| Crystal | Space group | Case | Method | Result |
|---|---|---|---|---|
| ZrHfO4 | Cmmm | - | r2SCAN | density 7.307 g/cm³; mean distance to the nearest neighbour 2.085 Å; lattice constant a 6.842 Å; lattice constant b 6.858 Å; lattice constant c 3.233 Å; shortest distance from Zr to another atom 2.102 Å |
| Mg4HgO5 | C2/m | - | SevenNet-0 (machine-learned potential) | formation energy -2.16 eV per atom |
| In2GaAlO6 | Cm | +0.5% biaxial strain in the (010) plane | PBE0@PBE | computed band gap 4.02 eV |
| MnFe5CoGe | P2/m | P2/m order with 32% unlike pairs | HSE06 | computed band gap 0.00 eV |